Bi2LiNaO6 [R32]
functional: WC
atomic volume: 12.9 Å^3/atom

CoFe2Pd [P4/mmm], (1 1 0) slab, 3.9 Å film
functional: LDA
vacuum work function: 4.87 eV